Calculations on the removal of one surface atom as H2O(g) on reconstructed SrO-terminated tetragonal SrTiO3(001) after hydroxylation, with bridging OH on two Sr and lattice OH, carrying 3.3 adsorbed HCl per nm² (A = 1.21 nm² per surface cell) with rev-vdW-DF2//r2SCAN+rVV10 (remark: not checked against measurements; a rebuilt layer, which a real surface needn't reach; an upper bound) yield a ΔE_removal at the most favorable site found, with any ligands drawn from the surface of 0.74 eV. Calculations on the removal of one surface atom as GeBr2(g) on Ge(110) with one H on every top Ge atom after H→Br exchange of 6.6 per nm² (A = 1.36 nm² per surface cell) with r2SCAN+rVV10 (remark: not checked against measurements; an upper bound) yield a ΔE_removal at the most favorable site found, with any ligands drawn from the surface of 2.85 eV. With r2SCAN+rVV10, we obtain for the removal of one surface atom as TiBr4(g) on initially bare rutile TiO2(110), after adsorbing 7.8 HBr per nm² (1.15 nm² cell) (remark: not checked against measurements; a rebuilt layer, which a real surface needn't reach; an upper bound; sensitive to the slab's thickness) a ΔE_removal at the most favorable site found, with any ligands drawn from the surface of 2.53 eV. With HSE06//r2SCAN+rVV10, we obtain for the removal of one surface atom as AlBr3(g) on initially bare α-Al2O3(1-102), after adsorbing 6.6 HBr per nm² (1.22 nm² cell) (remark: not checked against measurements; a rebuilt layer, which a real surface needn't reach; an upper bound) a ΔE_removal at the most favorable site found, with any ligands drawn from the surface of 2.00 eV. With RPBE//r2SCAN+rVV10, we obtain for the removal of one surface atom as H2O(g) on reconstructed α-cristobalite SiO2(101) with NH2, after adsorbing 1.2 HF per nm² (A = 1.63 nm² per surface cell) (remark: not checked against measurements; an upper bound; the surface is metastable, as it has a lower form) a ΔE_removal at the most favorable site found, with any ligands drawn from the surface of 3.64 eV. Calculations on the removal of one surface atom as SiBr2(g) on adatom–rest-atom Si(111)(2×2) dosed from the pristine state to 5.9 adsorbed HBr per nm² (A = 1.53 nm² per surface cell) with RPBE//r2SCAN+rVV10 (remark: not checked against measurements; a rebuilt layer, which a real surface needn't reach; an upper bound) yield a ΔE_removal at the most favorable site found, with any ligands drawn from the surface of 0.70 eV. Calculations on the removal of one surface atom as Ag(g) on initially bare Ag(111), after adsorbing 6.9 H per nm² (0.86 nm² cell) with rev-vdW-DF2//r2SCAN+rVV10 (remark: not checked against measurements; an upper bound) yield a ΔE_removal at the most favorable site found, with any ligands drawn from the surface of 3.44 eV. With r2SCAN+rVV10, we obtain for the removal of one surface atom as Ir(g) on S adsorbed on clean Ir(100), coverage 3.4 nm⁻² (A = 1.18 nm² per surface cell) (remark: not checked against measurements; an upper bound) a ΔE_removal at the most favorable site found, with any ligands drawn from the surface of 8.29 eV. Calculations on the removal of one surface atom as Rh(g) on I adsorbed on clean Rh(100), coverage 0.9 nm⁻² (A = 1.15 nm² per surface cell) with r2SCAN+rVV10 (remark: not checked against measurements; an upper bound; its electronic state is in doubt) yield a ΔE_removal at the most favorable site found, with any ligands drawn from the surface of 6.52 eV. Calculations on the removal of one surface atom as NbF4(g) on F adsorbed on clean Nb(110), coverage 26.1 nm⁻² (A = 0.92 nm² per surface cell) with rev-vdW-DF2//r2SCAN+rVV10 (remark: not checked against measurements; a rebuilt layer, which a real surface needn't reach; an upper bound) yield a ΔE_removal at the most favorable site found, with any ligands drawn from the surface of 2.21 eV. Calculations on the removal of one surface atom as SiCl(g) on 4H-SiC(0001), with one H on each top Si atom, after replacing 3.1 H per nm² by Cl (0.98 nm² cell) with RPBE//r2SCAN+rVV10 (remark: not checked against measurements; an upper bound; on the hexagonally stacked one of this polytype's two terraces) yield a ΔE_removal at the most favorable site found, with any ligands drawn from the surface of 8.16 eV. Calculations on the removal of one surface atom as LaF3(g) on 11.6 HF nm⁻² on initially bare hexagonal La2O3(0001) (A = 1.20 nm² per surface cell) with r2SCAN+rVV10 (remark: not checked against measurements; a rebuilt layer, which a real surface needn't reach; an upper bound) yield a ΔE_removal at the most favorable site found, with any ligands drawn from the surface of 4.34 eV.